Computed values

Calculations on triclinic Mo$_2$NbLa$_2$TlO$_{12}$ (P$\bar{1}$, triclinic) with r2SCAN yield a density of 5.81 g/cm³, an energy above competing phases of 4 meV/atom and a cohesive energy of 6.20 eV/atom.

Calculations on tetragonal SnAu$_2$Tb$_2$ (P4/mbm, tetragonal) with r2SCAN yield a formation energy of -0.9 eV/atom.